Computed values

MgPtPdSi [Pmmm] by MACE-MPA-0 (machine-learned potential) => lowest optical phonon frequency at Γ (imaginary shown as negative) 51.26 cm⁻¹
tetragonal ordered Ta0.5Nb0.5Al3 [P4/mmm] by MS2 => electronic DOS in a window of about ±0.2 eV centered on the Fermi energy 0.752 states/eV per atom